We ran TPSS on BaGaO3 [Pm-3m] and found that its theoretical electronic band gap is 0.00 eV.

We ran WC on Al6N5As [R3] and found that its theoretical electronic band gap is 2.08 eV.

We ran WC on Co3Mn2Pd2Ni [P-4m2] and found that its theoretical electronic band gap is 0.00 eV.

We ran DD-RSH-CAM on Al4P3Bi [I-42m] and found that its theoretical electronic band gap is 1.35 eV.

We ran MS2 on rocksalt thorium mononitride and found that its theoretical electronic band gap is 0.00 eV.

When NaLiNb2Se4 [P-3m1] is calculated with PBEsol, the theoretical electronic band gap is 0.48 eV.

We ran HSE06+D3 on C7H4BrNS [P21] (under 4.5 GPa) and found that its theoretical electronic band gap is 2.96 eV.

We ran HSE06 on Sc2STe2 [R-3m] (+1.6% biaxial strain in the (0001) plane, other dimensions held) and found that its theoretical electronic band gap is 0.74 eV.

When WFe3Si2 [P4/mmm] (at 12 GPa) is calculated with r²SCAN, the theoretical electronic band gap is 0.00 eV.

When Sn3CuNi2 [R-3c] (at the lattice parameters of Sn3CuAg2) is calculated with PBEsol+DMFT, the theoretical electronic band gap is 0.00 eV.

We ran WC on Sc3Sn [Pm-3m] and found that its theoretical electronic band gap is 0.00 eV.

When cobalt phosphoselenide [P21/c] is calculated with SCAN, the theoretical electronic band gap is 0.37 eV.